- kermesite (Sb2OS2) (P-1): r2SCAN+rVV10 magnetic moment per atom 0.0 μB per atom
- Ca1 Ge4 O9 (C2): r2SCAN+rVV10 ΔEf -2.1 eV atom⁻¹